Calculated properties

Q: What does rev-vdW-DF2 give for 1T-titanium diselenide (P-3m1)?
A: The electronic density of states near the Fermi level (within about 0.4 eV) is 0.344 states/eV per atom.

Q: What does r2SCAN meta-GGA give for the (010) surface of Sr2IrGa2 (C2/m) (8.7 Å film)?
A: The γ_surf is 0.9 J/m2.